| compound | system | theory | remark | result |
|---|---|---|---|---|
| CH3NC(ads) → CH2NC(ads) + H(ads) on the Mo(111) surface | - | harmonic transition-state theory on rev-vdW-DF2 | this method missed its lab check on barriers | 200 °C forward rate constant, log10(k/s⁻¹) 6.4; 300 °C forward rate constant, log10(k/s⁻¹) 7.5; 400 °C forward rate constant, log10(k/s⁻¹) 8.2; log10 of the site-normalized backward rate constant in s⁻¹ at unit coverages, 300 °C 5.9 |
| an isolated pair of neutral Ge and Os atoms | lowest electronic state found, head-on collision, by centre-of-mass energy | scalar-relativistic CCSD(T) | not checked against measurements; lacks spin-orbit coupling, which matters here; less sure, as one determinant describes the pair poorly | distance of closest approach at 30 eV 1.381 Å |
| MoF6 adsorbate on chlorinated P2_1/c HfO2(-111), 2.3 terminal and 6.9 bridging Cl nm⁻² | adsorbed without dissociation, 0.76/nm² | r2SCAN+rVV10 | - | adsorbate net charge from Bader analysis -0.03 e; vacuum-level change caused by the adsorbate -0.08 eV |
| the gas-phase dissociation InMe3(thf) → InMe2(thf) + CH3 | thf: tetrahydrofuran | PBE0-D3(BJ)//ωB97X-D3(BJ) | not checked against measurements | bond dissociation energy at 0 K 2.73 eV |
| splitting of chemisorbed AlCl3 into adsorbed AlCl2 and a chlorine adatom on Al-terminated Al3Ta(110) | - | rev-vdW-DF2 | this method missed its lab check | forward activation barrier from the adsorbed reactant 0.54 eV; apparent activation energy relative to the gas-phase reactant -1.78 eV |
| adsorbate-free W (110) facet | C atom (in C8H23N4Ti; bonded to 2 H and N, and to 3 W of the surface; one of 2 alike) of reacted Ti(NMe2)4 (split into C8H23N4Ti (on W) and H (on W)), coverage 0.88 × 10¹⁴ cm⁻² | RPBE ΔSCF on r2SCAN+rVV10 geometries | not checked against measurements; other products may be lower | Fermi-referenced C 1s BE plus the adsorbate-free surface's work function, minus the 1s BE of carbon bonded to 3 H and N in gas-phase TDMAT -0.55 eV |
| HfO2/SiO2 bilayer on (001) silicon | model's 2 Si atoms bonded to three Si and one H in the Si in a stack | PBEsol on HSE06 geometries | atoms' shifts narrowly missed their lab check; one small model of the interface; the frozen core made Si's shifts 12% too large in test molecules | mean initial-state Si 2p BE shift vs. the mean line inside the Si -0.11 eV; minimum initial-state ΔBE(Si 2p) vs. mean line in the Si interior -0.22 eV; initial-state Si 2p binding energy shift (maximum value, zero at the mean line inside the Si) -0.01 eV |
| underdense amorphous InGaZnO4 of density 5.24 g/cm³ | Zn atom (neighbours O at 1.86, 1.91, 2.02 and 2.24 Å; nearest metal Zn at 2.73 Å; 2.26 Å from the defect) at an O vacancy (charge +1; the missing O was bonded to 2 In and 2 Zn; nearest metals In at 1.8 Å, In at 2.1 Å, Zn at 2.2 Å, Zn at 2.3 Å and Ga at 3.4 Å) | LAK on r2SCAN geometries | not checked against measurements; a learned potential made the glass; the isotropic part lacks core polarization; this form is never the stable one in HSE06 | isotropic part of the ⁶⁷Zn hyperfine interaction -12.1 MHz; smallest-magnitude ⁶⁷Zn A-tensor principal component -9.6 MHz; ⁶⁷Zn hyperfine principal value (intermediate in magnitude) -11.5 MHz; largest-magnitude principal value of the ⁶⁷Zn hyperfine tensor -15.1 MHz |
| gas-phase reaction Si(CF3)(OMe)3 → Si(CF3)(OMe)2 + OMe | - | a collision-limit estimate on ωB97M-V//PBE0-D3(BJ) | not checked against measurements | maximum possible log10 k∞ at 200 °C, k∞ in s⁻¹ -36.9; maximum possible log10 k∞ at 300 °C, k∞ in s⁻¹ -27.0; maximum possible log10 k∞ at 400 °C, k∞ in s⁻¹ -20.0 |
| interstitial hydrogen in amorphous indium gallium zinc oxide (In:Ga:Zn = 1:3:2) | 168-atom cell, configuration 2 | r2SCAN + transition-state theory | a learned potential made the glass; the activation energy is too high, to judge by measurements | lg(D / cm² s⁻¹) at 100 °C for q = +1 -18.5; lg(D / cm² s⁻¹) at 200 °C for q = +1 -14.8; lg(D / cm² s⁻¹) at 300 °C for q = +1 -12.4; lg(D / cm² s⁻¹) at 400 °C for q = +1 -10.7 |
| gas-phase ion-pair formation e⁻ + ZnEt(NCO) → Zn(NCO)⁻ + C2H5⁺ + e⁻ | - | ωB97M-V//ωB97X-D3(BJ) | not checked against measurements | minimum energy thermochemically required for the reaction at 0 K 8.81 eV |
| adsorbate-free GaN(11-20) | reaction Al (adatom) + Ga (top layer) → Al (top layer) + Ga (adatom) (incorporation of an adatom), 1.14 nm² supercell | HSE06-D3(BJ)//r2SCAN+rVV10 | not checked against measurements; includes a rearrangement of the surface | reaction energy for incorporation (negative = exothermic) -1.69 eV |